First-principles data

crystal; space group; case; method; result; expt.
AgHF2; R-3m; on the lattice of NaHF2; r2SCAN meta-GGA; "lowest optical phonon frequency at Γ (imaginary shown as negative) 137.0 1/cm; average ε_∞ 2.519; static refractive index n(0) averaged over directions 1.587"; -
pyrite-type RuS₂; Pa-3; -; PET-OMAD-S+D3(BJ) (machine-learned potential); lowest optical phonon frequency at Γ (imaginary shown as negative) 179.7 1/cm; -
cubic BP; -; [111] axis strained uniaxially by -1.5%; DFT (PBEsol); "lowest optical phonon frequency at Γ (imaginary shown as negative) 815.5 1/cm; average ε_∞ 9.310"; unstrained BP (zinc-blende, F-43m): electronic permittivity 8.2
MoN₂Ti; R3m; -; PET-OMAD-S (machine-learned potential); lowest optical phonon frequency at Γ (imaginary shown as negative) 108.7 1/cm; -
CHf₂N₃Nb₂; R-3m; -; PET-MAD-S 1.6 (machine-learned potential); lowest optical phonon frequency at Γ (imaginary shown as negative) 94.16 1/cm; -
HgS; P6₃mc; +2.25% biaxial strain parallel to (0001); PET-MAD-S 1.6 (machine-learned potential); lowest optical phonon frequency at Γ (imaginary shown as negative) 19.28 1/cm; -
BGa₂P₃; P3m1; -; DFT (PBEsol); lowest optical phonon frequency at Γ (imaginary shown as negative) 74.64 1/cm; -
HfO₆Pb₂Zr; P4/mmm; -; SevenNet-l3i5 (machine-learned potential); lowest optical phonon frequency at Γ (imaginary shown as negative) -124.6 1/cm; -
VZn3; Pm-3m; -4.5% biaxial strain in the (001) plane, other dimensions held; WC; lowest optical phonon frequency at Γ (imaginary shown as negative) 185.9 1/cm; -
AsNa₃; Fm-3m; -; SevenNet-0+D3(BJ) (machine-learned potential); lowest optical phonon frequency at Γ (imaginary shown as negative) 89.71 1/cm; -
CaIrO₂S; P4/mmm; -; MACE-MPA-0 (machine-learned potential); lowest optical phonon frequency at Γ (imaginary shown as negative) -333.2 1/cm; -
BN; Fmm2; +3% biaxial strain parallel to (010); DFT-LDA; lowest optical phonon frequency at Γ (imaginary shown as negative) 743.7 1/cm; -
Ag₂AlGaO₄; P-6m2; -; MACE-MPA-0 (machine-learned potential); lowest optical phonon frequency at Γ (imaginary shown as negative) 28.34 1/cm; -
AgCu₂Ni; Pmm2; -; PET-OMat-S (machine-learned potential); lowest optical phonon frequency at Γ (imaginary shown as negative) 94.03 1/cm; -
Fe₃Se₃Tl; P6₃/m; -; PET-OMat-S (machine-learned potential); lowest optical phonon frequency at Γ (imaginary shown as negative) 22.67 1/cm; -
IrPtReV; Pmm2; -; PET-MAD-S 1.6 (machine-learned potential); lowest optical phonon frequency at Γ (imaginary shown as negative) 93.02 1/cm; -